- orthorhombic HfO2 (Pca21), N_O–Sr_Hf complex, C1-symmetric defect at the 3-fold O site, q = -1: RPBE at r²SCAN's lattice N–O bond length at the defect 1.559 angstrom
- monoclinic ZrO2, point defect N_O, C1-symmetric defect at the 3-fold O site, q = +2: RPBE at r²SCAN's lattice N–O bond length at the defect 1.392 angstrom
- theta-Al2O3 (C2/m), point defect N_O, C1-symmetric defect at the 3-fold O site, q = +2: PBEsol at r²SCAN's lattice N–O bond length at the defect 1.385 angstrom